Relaxed structures from a DFT study of gaseous Y(NH2)(OiPr)2; name: amidodiisopropoxoyttrium

They can include metastable forms and fragments. An ion may have rearranged or come apart. Learned potentials proposed many of the starting structures.

The neutral form of Y(NH2)(OiPr)2 (6 C, 16 H, 1 N, 2 O and 1 Y atoms, singlet), relaxed in ωB97X-D3(BJ):
26
pbc="F F F"
Y -0.256 -1.055 -1.299
N -0.548 -2.387 -2.978
H -0.723 -3.385 -2.943
H -0.538 -2.139 -3.961
C 1.838 2.54 -1.763
C 0.332 2.287 -1.798
C -0.394 3.037 -0.682
O 0.073 0.912 -1.705
H 2.069 3.612 -1.88
H 2.339 1.988 -2.573
H 2.256 2.2 -0.8
H -0.055 2.655 -2.77
H -0.237 4.126 -0.76
H -1.477 2.841 -0.729
H -0.024 2.702 0.301
C -1.703 -1.864 2.538
C -0.341 -2.198 1.931
C 0.794 -1.487 2.666
O -0.324 -1.86 0.571
H -2.505 -2.385 1.99
H -1.757 -2.163 3.597
H -1.889 -0.778 2.475
H -0.182 -3.292 2.026
H 0.826 -1.769 3.731
H 1.765 -1.743 2.213
H 0.66 -0.394 2.601

The cation of Y(NH2)(OiPr)2 (6 C, 16 H, 1 N, 2 O and 1 Y atoms, charge +1, doublet), relaxed in ωB97X-D3(BJ):
26
pbc="F F F"
Y 0.729 -1.407 -1.477
N -1.25 -2.19 -2.723
H -1.872 -2.955 -2.443
H -1.695 -1.721 -3.519
C 1.868 2.53 -1.262
C 0.511 1.927 -1.6
C -0.528 2.174 -0.513
O 0.655 0.523 -1.808
H 1.791 3.622 -1.148
H 2.598 2.321 -2.06
H 2.249 2.114 -0.314
H 0.152 2.358 -2.551
H -0.695 3.252 -0.369
H -1.492 1.713 -0.78
H -0.187 1.749 0.446
C -1.538 -1.444 1.835
C -0.106 -1.95 1.714
C 0.887 -1.091 2.486
O 0.267 -1.983 0.338
H -2.228 -2.083 1.262
H -1.866 -1.449 2.886
H -1.613 -0.411 1.457
H -0.054 -2.988 2.088
H 0.647 -1.087 3.561
H 1.912 -1.475 2.369
H 0.855 -0.049 2.125

The anion of Y(NH2)(OiPr)2 (6 C, 16 H, 1 N, 2 O and 1 Y atoms, charge -1, doublet), relaxed in ωB97X-D3(BJ):
26
pbc="F F F"
Y 0.489 -1.499 -1.61
N -1.311 -2.189 -2.665
H -1.888 -2.989 -2.427
H -1.734 -1.761 -3.481
C 1.831 2.565 -1.37
C 0.471 1.909 -1.638
C -0.504 2.166 -0.482
O 0.619 0.55 -1.859
H 1.739 3.658 -1.241
H 2.516 2.364 -2.208
H 2.278 2.137 -0.457
H 0.043 2.39 -2.548
H -0.673 3.245 -0.317
H -1.472 1.686 -0.694
H -0.104 1.726 0.447
C -1.489 -1.473 1.901
C -0.042 -1.95 1.729
C 0.93 -1.052 2.503
O 0.298 -1.997 0.388
H -2.17 -2.125 1.332
H -1.8 -1.473 2.962
H -1.594 -0.449 1.504
H 0.027 -2.972 2.167
H 0.701 -1.035 3.584
H 1.962 -1.411 2.367
H 0.876 -0.021 2.115

The neutral form of Y(NH2)(OiPr) (3 C, 9 H, 1 N, 1 O and 1 Y atoms, doublet), relaxed in ωB97X-D3(BJ):
15
pbc="F F F"
Y 1.162 -2.075 1.177
N -0.646 -3.186 1.37
H -1.561 -2.956 0.995
H -0.759 -4.065 1.868
C -0.723 0.567 -1.252
C 0.643 0.766 -0.599
C 0.671 1.991 0.311
O 0.997 -0.384 0.134
H -0.714 -0.326 -1.897
H -1.002 1.437 -1.868
H -1.495 0.427 -0.478
H 1.397 0.907 -1.398
H 1.663 2.104 0.774
H -0.077 1.882 1.115
H 0.443 2.91 -0.252

The cation of Y(NH2)(OiPr) (3 C, 9 H, 1 N, 1 O and 1 Y atoms, charge +1, singlet), relaxed in ωB97X-D3(BJ):
15
pbc="F F F"
Y 0.762 -2.221 1.27
N -1.217 -2.842 1.232
H -1.968 -2.358 0.745
H -1.648 -3.655 1.667
C -0.543 0.581 -1.259
C 0.792 0.606 -0.532
C 0.954 1.807 0.387
O 0.927 -0.6 0.245
H -0.628 -0.311 -1.899
H -0.647 1.469 -1.9
H -1.376 0.583 -0.537
H 1.615 0.591 -1.267
H 1.924 1.779 0.906
H 0.147 1.831 1.138
H 0.906 2.74 -0.193

The anion of Y(NH2)(OiPr) (3 C, 9 H, 1 N, 1 O and 1 Y atoms, charge -1, singlet), relaxed in ωB97X-D3(BJ):
15
pbc="F F F"
Y 1.182 -2.087 1.222
N -0.647 -3.244 1.363
H -1.573 -3.083 0.982
H -0.691 -4.12 1.881
C -0.748 0.601 -1.241
C 0.631 0.763 -0.591
C 0.69 2.017 0.287
O 0.953 -0.368 0.151
H -0.764 -0.304 -1.868
H -1.007 1.472 -1.868
H -1.518 0.487 -0.459
H 1.375 0.887 -1.407
H 1.687 2.108 0.745
H -0.05 1.939 1.101
H 0.481 2.931 -0.298
